Simulation summary

Task: estimate the DFT (LDA) result for Al,Si-codoped polar orthorhombic (Pca2_1) ZrO<sub>2</sub> with Al on 6.25% and Si on 3.12% of the cation sites and compensating vacancies on 1.56% of the O sites (stress-free, single Zr<sub>29</sub>Al<sub>2</sub>SiO<sub>63</sub> special quasirandom structure, collective polarization reversal through the Pbcm intermediate with oxygen crossing the cation planes) (remark: the same calculation in r2SCAN+rVV10 missed its lab check; the polar phase is strongly distorted; real films switch at far lower fields).
Answer: intrinsic switching field from the maximum slope of the energy path, forward 14.9 MV/cm and backward-switching intrinsic E<sub>c</sub>, from the steepest gradient of the energy–polarization path 30.1 MV/cm

Task: estimate the harmonic transition-state theory on RPBE//rev-vdW-DF2 result for hydrogen transfer from cyclo[C(CH<sub>3</sub>)(SiH<sub>3</sub>)CHCHCHCH]* to the Si-terminated ZrSi<sub>2</sub>(021) surface (axes c < a < b), giving cyclo[C(CH<sub>3</sub>)(SiH<sub>2</sub>)CHCHCHCH]* + H*.
Answer: 300 °C reverse rate constant per site at unit coverages, log10(k/s⁻¹) 3.2 and log10 of the probability of reaction per surface impingement from the gas at 300 °C -10.2

Task: estimate the r²SCAN with a full core hole result for an O atom (neighbours Ga at 1.88 Å (which has 5 O), Zn at 1.97 Å (4 O), Zn at 2.01 Å (4 O), Ga at 2.06 Å (5 O)) in amorphous In-Ga-Zn oxide (In:Ga:Zn = 2:3:1) (defect-free, quenched sample 5, 1 eV broadening, energy scale calibrated to ZnO's measured peak) (remark: such values missed their lab check; a learned potential made the glass).
Answer: O K-edge onset energy (σ = 0.25 Mb) 532.80 eV, intensity-weighted mean energy of the O K-edge absorption (528–548 eV) 539.11 eV, O K-edge XANES peak energy (peak 1 of 4) 534.7 eV, E<sub>peak</sub> (O K-edge XAS, 2nd of 4 peaks) 537.1 eV, energy position of peak 3 of 4 in the O K-edge absorption spectrum 540.9 eV and position of the 4th of 4 absorption peaks at the O K edge 546.2 eV

Q: What does r²SCAN+rVV10 give for one triplet O2 molecule in Na<sub>2</sub>Si<sub>2</sub>O<sub>5</sub> in non-crystalline form (most favorable site in one cell, center to nearest glass atom 2.87 Å before insertion, shortest contact after insertion 2.55 Å for O–Na, no thermal motion) (remark: a learned potential made the glass; bonds of the glass change; the search can miss sites where the gas takes an electron or reacts)?
A: The highest harmonic frequency from the guest-only partial Hessian is 1570 cm⁻¹, the 2nd largest harmonic wavenumber of the guest species with the host immobilized is 130 cm⁻¹, the harmonic wavenumber ν̃ of the 3rd highest guest mode in a rigid glass matrix is 120 cm⁻¹, the 4th highest harmonic frequency of the guest (host atoms fixed) is 80 cm⁻¹, the 5th highest harmonic frequency of the guest (host atoms fixed) is 50 cm⁻¹ and the 6th highest harmonic frequency of the guest (host atoms fixed) is 50 cm⁻¹.

Q: What does DFT (r2SCAN) give for an Al–B defect pair (AlSi–BSi) in Si<sub>2</sub>N<sub>2</sub>O (disilicon dinitride oxide) in Cmc2<sub>1</sub> (global-minimum configuration found for each charge state) (remark: its two charges lie on unlike sites or axes; one charge would lose its carrier to a band; not checked against measurements)?
A: The (+/0) charge transition level above the VBM is -0.23 eV, the pressure coefficient of the energy separation from the VBM up to the (+1/0) level is 15 meV/GPa and the pressure coefficient of the energy separation from the (+1/0) level up to the CBM is 51 meV/GPa.

Q: What does DFT (r2SCAN) give for RuSi (ruthenium monosilicide) in Pm-3m (uniaxial strain ε<sub>zz</sub>, z ⊥ (110), ε<sub>xx</sub> = ε<sub>yy</sub> = ε<sub>xy</sub> = 0) (remark: past the first instability in r2SCAN)?
A: The relative change in volume ΔV/V<sub>0</sub> under 27% tensile strain is 27.0 %.

Q: What does r²SCAN + T-matrix and Boltzmann transport give for a Gd-for-Ga substitution (GdGa) in ZnInGaO<sub>4</sub> (IGZO) in R3m (direction-averaged, ordered cell, neutral charge state, n<sub>def</sub> = 1×10^20 cm^-3) (remark: this method missed its lab check; the real, disordered material conducts heat much less well)?
A: The lattice thermal conductivity κ<sub>L</sub> at 300 K in the mass-only approximation for defect scattering is 21.8 W/mK and the κ<sub>lat</sub> at 300 K with the defect modeled as a pure force-constant perturbation is 21.5 W/mK.

Q: What does HSE06 on r²SCAN geometries give for a Ga atom (bonded to 4 O; 2.61 Å from the defect) at an O vacancy (charge +2; the missing O was bonded to 1 Ga and 3 Zn; nearest metals Zn at 2.0 Å, Zn at 2.4 Å, Zn at 2.6 Å, Ga at 2.6 Å and Zn at 3.0 Å) in non-crystalline Ga-Zn oxide of metal composition Ga:Zn = 1:5 (remark: such values missed their lab check; a learned potential made the glass)?
A: The nuclear quadrupole coupling constant C_Q of ⁷¹Ga is 26.5 MHz.

Q: What does DFT (PBEsol) give for Nd-doped orthorhombic Pbcn HfO<sub>2</sub> with 6.25% of cation sites doped and charge-compensating O vacancies on 1.56% of O sites (on a (111) polar-phase template at +2% epitaxial strain, in its own energetically favored orientation, one Hf<sub>30</sub>Nd<sub>2</sub>O<sub>63</sub> quasirandom configuration) (remark: not checked against measurements; 4f levels left out)?
A: The calculated electronic band gap (counting any defect levels) is 3.54 eV.

Q: What does HISS give for a near-interface Si dangling bond backed by three O, SiO<sub>2</sub> on Si<sub>0.75</sub>Ge<sub>0.25</sub>(001) strained to Si (3.6 Å into the amorphous SiO2 from interface 2, total charge 0, reaction: Si• + H2O → Si-OH + H) (remark: one path at one site in one model; the bonds that change differ from those named; the released atom ends up bonded, not free; not checked against measurements)?
A: The transition-state energy, E<sub>TS</sub>, with the bare neutral dangling bond and H<sub>2</sub>O in the gas phase as the energy zero is 0.46 eV and the ΔE<sub>FS</sub> vs. DB⁰ + H<sub>2</sub>O(g) is -1.71 eV.

Q: What does optB86b-vdW on r²SCAN geometries give for vacancy-assisted Nb migration in Pd<sub>2</sub>Si (dipalladium silicide) in P-62m (Pd-site substitutional–vacancy pair, vacancy also on the Pd site) (remark: the same calculation in r2SCAN missed its lab check)?
A: The extrinsic diffusion activation energy (fixed vacancy concentration) is 1.69 eV.

Task: estimate the DFT (r2SCAN) result for a Ba–H defect pair (Ba<sub>Hf</sub>–H<sub>i</sub>) in monoclinic hafnium dioxide in P2<sub>1</sub>/c (global-minimum configuration found for each charge state) (remark: not checked against measurements).
Answer: minimum principal component of the elastic dipole tensor, charge state -3, Fermi level at the valence band maximum (positive for expansion) 24.8 eV, intermediate principal double-force moment of the defect (elastic dipole, positive = expansive), charge -3, Fermi level at the top of the valence band 26.9 eV and highest elastic dipole principal value for the defect with charge -3, Fermi level at the top of the valence band (expansion positive) 38.6 eV

Q: What does RPBE//r²SCAN+rVV10 give for a neutral In atom on Si's site in Si(001)-(2×1):H at −3.0% in-plane strain (simulation cell of area 2.22 nm²) (remark: r2SCAN+rVV10 missed its lab check)?
A: The segregation energy from the ninth atomic layer to the top atomic layer (negative if favourable) is -0.63 eV, the second-layer segregation energy relative to the ninth layer, negative if favourable is -0.24 eV, the layer-9-to-layer-3 segregation energy at a between-row site, negative for favourable segregation is -0.39 eV, the ΔE<sub>seg</sub>, 9th-to-3rd-layer under-row site, negative = favorable is 0.00 eV, the energy to move the atom from the ninth to the fourth atomic layer in the trough between dimer rows, negative if favourable is -0.27 eV and the segregation energy from the ninth atomic layer to the fourth atomic layer (under a dimer row), negative if favorable is 0.21 eV.

Q: What does transition-state theory with Eckart tunneling on ωB97M-V//ωB97X-D3(BJ) give for the gas-phase reaction of Pt(acac)2 with SiHCl<sub>3</sub> to form Pt(SiCl<sub>3</sub>)(acac) and acetylacetone (Hacac) (Hacac: acetylacetone (enol), acac: acetylacetonate) (remark: not checked against measurements)?
A: The base-10 logarithm of the high-pressure-limit probability of reaction per collision at 100 °C is -20.0, the base-10 logarithm of the high-pressure-limit probability of reaction per collision at 200 °C is -16.9, the base-10 logarithm of the high-pressure-limit probability of reaction per collision at 300 °C is -14.9 and the base-10 logarithm of the high-pressure-limit probability of reaction per collision at 400 °C is -13.5.

Task: estimate the DFT (PBEsol) result for Co (cobalt metal) in P6<sub>3</sub>/mmc (tensile loading in the [2-1-10] direction, uniaxial stress state).
Answer: stored elastic energy at 1% elongation 1.0 meV per atom, stored elastic energy at 2.5% elongation 5.8 meV per atom, stored elastic energy at 5% elongation 20.2 meV per atom, stored elastic energy at 6.2% elongation 29.5 meV per atom, stored elastic energy at 7.5% elongation 39.5 meV per atom and stored elastic energy at 8.1% elongation 44.4 meV per atom

Task: estimate the DFT (r2SCAN) result for V_O defect in amorphous In-Sn oxide, In/Sn = 9/1 (remark: a learned potential made the glass; not checked against measurements; the RPA puts such levels lower in energy; some of its traps are shallow in r2SCAN, and may ionise in a larger cell; leaves out sites that trap nothing; at some sites another trap is over 1 eV lower).
Answer: site-to-site variation (standard deviation) of the +2/0 defect level 0.51 eV, standard deviation of the (+2/0) charge transition level over sites, after any downhill hop in each charge state 0.45 eV and standard deviation over sites of the +2/0 transition level, both charges at one site 0.47 eV

Q: What does r²SCAN on HSE06 geometries give for a Ga–Ga defect pair (GaSi–GaSi) in 4H-carborundum (4H polytype, charge -1, spin 1/2, on the hexagonal site of Si and the hexagonal site of Si, about Cs symmetry, nucleus: Si with 4 C at 1.83 to 1.89 Å, 1.83 Å from the atom with the most spin) (remark: the isotropic part lacks core polarization)?
A: The ²⁹Si isotropic hyperfine coupling constant is 17.3 MHz and the ²⁹Si anisotropic hyperfine parameter b (with A∥ = a + 2b) is -0.18 MHz.

Task: estimate the LAK on r²SCAN geometries result for a Zn atom (bonded to 4 O at 1.88 to 2.10 Å) in In-Ga-Zn oxide (amorphous, 1:3:6 metal atomic ratio) (undefected host, quenched structure no. 6) (remark: such values missed their lab check; a learned potential made the glass).
Answer: nuclear quadrupole coupling constant C_Q of ⁶⁷Zn -25.4 MHz

Q: What does r²SCAN on HSE06 geometries give for an Os substitutional (OsC) in C (carbon) in Fd-3m (charge -1, spin 1/2, about C3v symmetry, nucleus: C with 3 C at 1.50 Å and 1 Os at 1.82 Å, 1.82 Å from the atom with the most spin)?
A: The ∫(ρ↑ − ρ↓) dV over the atom's Voronoi cell is 0.173 electrons.

Task: estimate the PBE0-D3(BJ)/SMD//B3LYP-D4 result for Si-Si oxidation in the SiH(SiH<sub>3</sub>)<sub>2</sub>-SiH<sub>3</sub> silicon cluster model by H<sub>2</sub>O<sub>2</sub>(aq) (+6 explicit H2O, 1 M etchant, 1-step oxidation, alternative to the lowest route found) (remark: this method missed its lab check).
Answer: Gibbs free energy barrier at 25 °C (largest rise from the reactants or any preceding minimum) 111.5 kJ/mol

Q: What does DFT (r2SCAN) give for Au substituting for Ce in ceria (cerium dioxide) (remark: the spin is unsure; a lower state may be missing)?
A: The no. of unpaired e⁻ (charge -2) is 1, the no. of unpaired e⁻ (charge -3) is 0.0 and the Au site-projected magnetic moment inside the PAW augmentation sphere, defect charge -2 is 0.12 μ_B.

Q: What does HSE06 ΔSCF on r²SCAN+rVV10 geometries give for a C atom (bonded to 3 H and C; one of 3 alike) of intact adsorbed GaEt3 on silicon (100) surface (2×1) whose dimers each carry one hydrogen atom and one NH<sub>2</sub> group, with all the groups on the same side of the row (adsorption density 0.85 nm⁻²) (remark: not checked against measurements)?
A: The ΔE<sub>B</sub>(C 1s) relative to C bound to 3 H and C in the free Ga(C2H5)3 molecule is -1.84 eV.

Q: What does r²SCAN+rVV10//rev-vdW-DF2 give for CHCCHC on θ-CuAl<sub>2</sub>(101), Al/Cu termination (remark: the same calculation in rev-vdW-DF2 missed its lab check)?
A: The ΔE<sub>f</sub> [CH<sub>4</sub>(g)/H<sub>2</sub>(g) reference] is 7.04 eV.

Q: What does optB88-vdW//rev-vdW-DF2 give for CH<sub>3</sub>CH<sub>2</sub>OH(ads) → CH<sub>2</sub>CH<sub>2</sub>OH(ads) + H(ads) on Rh(111) at a CH<sub>2</sub>CHCH<sub>2</sub> precoverage of 3.0 nm⁻² (A = 1.01 nm²) (remark: the same calculation in rev-vdW-DF2 missed its lab check on clean surfaces' barriers; any barrier to entering the layer is left out)?
A: The apparent activation energy relative to the gas-phase reactant is 0.32 eV.